BaTi0.905Sn0.095O3 [Pm-3m, #221], chemically disordered alloy | r2SCAN (remark: The cell didn't keep the structure that is given, since the atoms of one kind of site moved 0.12 Å together, so its values are those of a distorted form) | formation energy -3.32 eV atom⁻¹
tetragonal LuB2C2(100) slab [P4/mbm, #127], terminated by a half layer of Lu, with B beneath | r2SCAN | azimuthally averaged tensile surface stress 0.2 N/m
monoclinic Fe3Y4B6(110) slab [C2/m, #12], terminated by a half layer of Y, with 2 B and Y beneath and, on the other side, terminated by a half layer of Y, with Y, 2 B and Fe beneath | r2SCAN | average surface energy of the two slab faces 1.89 J/m2 | half the trace of the mean surface stress tensor (tensile positive) 2.0 N/m
monoclinic BeSiAsP [Cc, #9], nickel at the beryllium position | r2SCAN with HSE06 band edges | ZPL energy for hole capture by the -1 charge state 1.10 eV | lattice relaxation energy for hole capture by the -1 charge state 0.14 eV | avg. phonon energy (h⁺ capture at q = -1) 36 meV | lower bound to the Huang-Rhys S factor for hole capture at a centre in charge state -1 4.0 | classical energy barrier for hole capture by multiphonon emission at charge -1 1.59 eV | peak emission energy Eem for hole capture at charge -1 (if radiative) 0.96 eV
ScVP [P4/nmm], (100) surface, ending in ScVP over ScVP | r2SCAN | surface energy γ 2.12 J/m2
rhombohedral AlLu3O6(21-34) slab [R-3, #148], LuO-terminated, with LuO2 beneath, from the bulk band edges | r2SCAN | electron affinity χ 0.53 eV
MnRhGe [Ima2], (110) surface, ending in half a plane of Rh over Mn | r2SCAN | vacuum work function 4.27 eV
monoclinic ZrO2 [P21/c], Hf on Zr's site next to Si on Zr's site | PBE0 | Eb (energy released on pairing) for (Hf_Zr–Si_Zr)⁺ formed from Hf_Zr⁰ + Si_Zr⁺ -0.05 eV | Eb (energy released on pairing) for (Hf_Zr–Si_Zr)⁰ formed from Hf_Zr⁰ + Si_Zr⁰ 0.00 eV | Eb (energy released on pairing) for (Hf_Zr–Si_Zr)⁻ formed from Hf_Zr⁰ + Si_Zr⁻ 0.02 eV
Ga3AlP4 [P-43m], (210) surface, ending in half a plane of GaAl over 2 P, from the bulk band edges | HSE06 | ionization potential (IP) 5.72 eV
ordered inverse spinel dizinc stannate [P4_122, #91], self-localized hole | r2SCAN | E_trap 0.42 eV | energy level above the valence band maximum 1.08 eV | distortion energy E_dist 0.66 eV
orthorhombic InMg2SbN4 [Pmn2_1, #31], aluminum at the magnesium position, chemical potential limit: equilibrium with host decomposition phases | r2SCAN with HSE06 band edges | defect formation energy of the +1 charge state for EF at the valence band edge -1.27 eV | defect formation energy of the 0 charge state for EF at the valence band edge 0.94 eV
huntite-type yttrium aluminium borate, oxygen vacancy, 18f site, fractional coordinates 0.03, 0.82, 0.19 | DD-RSH-CAM | ε(2+/0) − Ev 5.75 eV | Ec − ε(2+/0) 3.89 eV
orthorhombic chromium ditelluride (CrTe2) [Cmce, #64] | r2SCAN+rVV10 | monolayer work function 5.52 eV | net magnetic moment of the monolayer 2.5 μB per formula unit | vertical distance between the top and bottom atoms of a layer 3.36 Å | repeat distance per layer in the bulk 6.31 Å | distance of closest approach between atoms of different layers 3.73 Å
sillenite-type bismuth silicon oxide, bismuth vacancy | r2SCAN with HSE06 band edges | number of singly occupied orbitals in the +2 charge state 1 | number of singly occupied orbitals in the +1 charge state 2 | number of singly occupied orbitals in the -3 charge state 0.00
orthorhombic cobalt monoboride (CoB) [Pnma, #62], silicon dissolved at low concentration | r2SCAN (remark: it replaces B) | solution energy at the solubility limit 1.77 eV | solute misfit volume 7.3 Å³ per solute atom
tetragonal TaTi4C4(001) slab [I4/m, #87], TaTi4C4-terminated, with TaTi4C4 beneath | r2SCAN | surface energy γ 1.85 J/m2
Ca6HfO8 [Fm-3m], interstitial Ca, in the growth that favours it most | r2SCAN with HSE06 band edges (remark: further charges may be stable) | energy of defect formation with the Fermi level at the gap centre -2.37 eV
tetragonal gadolinium molybdate(201) slab, terminated by O (out of 3 O), with O, O, Gd, 2 O (out of 3 O) and O beneath | r2SCAN | surface energy γ 0.46 J/m2
aluminium nitride (AlN), interstitial carbon diffusion, q = -2 | r2SCAN (remark: In r2SCAN a form with the displaced host atom further from the guest, or the host further rearranged, lies up to 0.1 eV below the lowest compact form) | three-dimensional migration energy 1.75 eV
orthorhombic In2Au4Pd(010) slab [Cmmm, #65], terminated by 4 Au, with PdIn2 beneath | r2SCAN | vacuum work function 4.84 eV
tetragonal BeCd3S4(001) slab [I-42m, #121], terminated by a half layer of Cd, with 2 S beneath, from the bulk band edges | HSE06 | electron affinity χ 3.34 eV
monoclinic Zr6Ba2O13(100) slab [C2/m, #12], terminated by a half layer of O, with Ba beneath | r2SCAN | azimuthally averaged tensile surface stress 1.4 N/m
orthorhombic HgP2(100) slab [Pna2_1, #33], Hg-terminated, with P beneath | r2SCAN | outward relaxation of surface Hg atoms relative to the slab center -0.49 Å
orthorhombic Ru4Si3(017) slab [Pnma, #62], Ru4Si3-terminated, with Ru4Si3 beneath | r2SCAN | surface energy γ 2.11 J/m2